Formula; System; Theory; Remark; Surface energy (mean of both faces, relative to the crystal and free H2O at 0 K) [J/m2]; Energy change from the bare film (per H2O taken up, negative if favorable) [eV]
a free-standing (010) film of 8 cation layers cut from polar orthorhombic (Pca21) Hf0.5Zr0.5O2; polar axis c, Hf and Zr in alternate planes, with 2 H2O taken up on each face per 27 Å² cell; PBEsol on r2SCAN+rVV10 geometries; the same calculation in r2SCAN+rVV10 missed its lab check; -0.2; -1.652